Calculated properties

1. short-circuited Ru(0001)/ZrO2(111)/Ru(0001) capacitor with a polar Pca2_1 film, 6 cation planes thick, hcp Ru strained to fit the film, abrupt single-domain model, polarization counted from cubic fluorite, with 1/2 O added for each outermost cation at its top interface: r2SCAN+rVV10 (remark: not checked against measurements) polarisation-induced change in mean electron barrier Δφ_n (both interfaces, up state minus down state) -0.05 eV, energy asymmetry between the polar states, E(P_up) − E(P_down) -0.56 J m⁻², V_top for equally stable P↑ and P↓ states (first order) 0.81 V